LiNbS3 (space group R-3) by HSE06@PBE -> computed band gap 1.87 eV
CsMgBiH6 (space group P3m1) by GW (G0W0 from PBE) -> computed band gap 4.65 eV
SrAl2Se4 (space group Cccm), at the lattice parameters of SrGa2Se4 by HSE06@PBE -> computed band gap 3.90 eV
tetragonal BaTiO3 by GW (G0W0 from PBE) -> computed band gap 3.30 eV [experiment: band gap = 3.1 eV (undoped, approximate)]